DFT results

Ni2Pt2CoSi4 (space group P3m1) by SevenNet-0 (machine-learned potential) => VRH shear modulus G 21.54 GPa, isotropic Young's modulus in the Voigt–Reuss–Hill (VRH) scheme 62.18 GPa, single-crystal elastic constant C11 273.0 GPa, single-crystal elastic constant C12 184.1 GPa, single-crystal elastic constant C13 129.8 GPa, single-crystal elastic constant C33 238.0 GPa